Simulation summary

1. MgHg2Zn2Te5 (space group C2221): r²SCAN heat of formation -0.50 eV per atom
2. BeCd6Se5Te2 (space group R3m, #160): GGA-PBEsol heat of formation -0.49 eV per atom
3. La2Zn5In3 (space group P-4m2): SOGGA heat of formation -0.34 eV per atom
4. MoSeTe (space group Pmn21, #31): GGA-PBEsol heat of formation -0.26 eV per atom
5. HfZr3P4 (space group P-6m2), P-6m2 order with 20% unlike pairs: PET-OMat-S (machine-learned potential) heat of formation -1.39 eV per atom
6. Hg2MgSe5Zn2 (space group I-4m2, #119): PET-OMAD-S (machine-learned potential) heat of formation -0.58 eV per atom
7. SrCaFePbO6 (space group F-43m): r²SCAN heat of formation -1.98 eV per atom
8. KVBr6 (space group F-43m): rSCAN heat of formation -1.17 eV per atom
9. Hf8Pt (space group I4/mmm, #139): SCAN+rVV10 (remark: doubtful: it includes the strain energy of another functional's geometry) heat of formation -0.18 eV per atom
10. Ge2H6Pb (space group C2/m, #12): OFR2 (remark: doubtful: it includes the strain energy of another functional's geometry) heat of formation 0.28 eV per atom
11. SrCa3Rh2Ag2N2 (space group Fmmm): HSE heat of formation -0.50 eV per atom
12. N7Ru5VZr (space group R3m, #160): GGA-PBEsol heat of formation 0.02 eV per atom